Calculated properties

At the transition-state theory on ωB97M-V//r²SCAN+rVV10 level, the reaction Ru(EtCp)2 → Ru(EtCp)* + EtCp* (Ru(EtCp)2 = bis(ethylcyclopentadienyl)ruthenium) on aminated (001) surface of monoclinic HfO2 with bridging NH2 and OH densities of 3.8 and 3.8 nm⁻², respectively (1.06 nm² supercell, gas pressure 10 Pa) (remark: r2SCAN+rVV10 missed its lab check on sticking probabilities; a lower path may exist; crowded by its periodic images; the product can fall back, so it assumes a further step that takes 1 s; the slab has a lower form; with estimated vibrations) shows a log10 of the site-normalised net rate (s⁻¹) at 150 °C, parallel reactions not considered of -36.5, a log10 of the site-normalised net rate (s⁻¹) at 250 °C, parallel reactions not considered of -32.2, a log10 of the site-normalised net rate (s⁻¹) at 350 °C, parallel reactions not considered of -29.2 and a log10 of the site-normalised net rate (s⁻¹) at 450 °C, parallel reactions not considered of -27.1.
At the transition-state theory on rev-vdW-DF2//r²SCAN+rVV10 level, the reaction [C8H17O3P]H* + MoO2Cl2 → [C8H17O3P]MoO2Cl* + HCl at a full inhibitor layer of octylphosphonic acid (bound by OctPO3H2 + OH* → PC8H18O3* + H2O; 4.1 per nm²) on amorphous SiO2 with 4.1×10¹⁴ OH/cm² (1.45 nm² supercell, gas pressure 10 Pa) (remark: not checked against measurements; a chelated product may be lower; an unconfirmed saddle; one patch of a glass that a learned potential made; the separated products may be too high; the slab has a lower form; with estimated vibrations) shows a log10 of the site-normalised net rate (s⁻¹) at 250 °C, parallel reactions not considered of -7.0, a log10 of the site-normalised net rate (s⁻¹) at 400 °C, parallel reactions not considered of -5.5 and a log10 of the site-normalised net rate (s⁻¹) at 550 °C, parallel reactions not considered of -4.6.
According to transition-state theory on optB88-vdW//r²SCAN+rVV10, the reaction [C8H17O3P]H* + Ru(EtCp)2 → [C8H17O3P]Ru(EtCp)* + EtCpH (Ru(EtCp)2 = bis(ethylcyclopentadienyl)ruthenium) at a full inhibitor layer of octylphosphonic acid (bound by OctPO3H2 → PC8H18O3* + ½ H2; 5.4 per nm²), less one molecule per cell, on clean Cu(111) (1.48 nm² supercell, gas pressure 10 Pa) (remark: not checked against measurements; from a constrained structure, not a true saddle; the final products' energy is unknown; the reference layer relaxed to a lower form; with estimated vibrations) has a log10 of the site-normalised net rate (s⁻¹) at 150 °C, parallel reactions not considered of -79.6, a log10 of the site-normalised net rate (s⁻¹) at 250 °C, parallel reactions not considered of -64.5 and a log10 of the site-normalised net rate (s⁻¹) at 350 °C, parallel reactions not considered of -54.2.
At the transition-state theory on optB88-vdW//r²SCAN+rVV10 level, the reaction Ru(dmbd)(CO)3 → Ru(dmbd)(CO)2* + CO (Ru(dmbd)(CO)3 = tricarbonyl(2,3-dimethylbutadiene)ruthenium) on (111) face of TiN with a complete NH adlayer in the bulk-continuation nitrogen sites (0.93 nm² supercell, gas pressure 10 Pa) (remark: r2SCAN+rVV10 missed its lab check on sticking probabilities; a product has no bond to the surface, and might desorb; the saddle may be that of another motion) shows a log10 of the site-normalised net rate (s⁻¹) at 150 °C, parallel reactions not considered of -8.8, a log10 of the site-normalised net rate (s⁻¹) at 250 °C, parallel reactions not considered of -7.1, a log10 of the site-normalised net rate (s⁻¹) at 350 °C, parallel reactions not considered of -5.9 and a log10 of the site-normalised net rate (s⁻¹) at 450 °C, parallel reactions not considered of -5.0.
According to transition-state theory on rev-vdW-DF2//r²SCAN+rVV10, the reaction HfCl4 → HfCl3* + Cl* at a full inhibitor layer of CF3C2H4SH (bound by CF3C2H4SH → C3H4SF3* + ½ H2; 5.7 per nm²) on clean Ru(0001) (1.57 nm² supercell, gas pressure 10 Pa) (remark: not checked against measurements; an inhibitor lifts off the surface, over an unknown barrier; from a constrained structure, not a true saddle; includes a rearrangement of the surface; the final products' energy is unknown; the inhibitors move aside, over an unknown barrier; the top may be a constrained point on the way into the layer; with estimated vibrations) has a log10 of the site-normalised net rate (s⁻¹) at 150 °C, parallel reactions not considered of -37.1, a log10 of the site-normalised net rate (s⁻¹) at 250 °C, parallel reactions not considered of -30.1 and a log10 of the site-normalised net rate (s⁻¹) at 350 °C, parallel reactions not considered of -25.3.